{"formula": "In4PSb3", "sg": "P3m1, No. 156", "case": "biaxial ε_∥ = +1.6%, (0001) plane", "xc": "DFT (LDA)", "electronic DOS in a window of about ±0.2 eV centered on the Fermi energy [states/eV per atom]": 0.065}
{"formula": "Cd2Ge2SSeTe2", "sg": "Pmm2", "xc": "PET-OMat-S (machine-learned potential)", "mean atomic volume [Å³ per atom]": 27.2}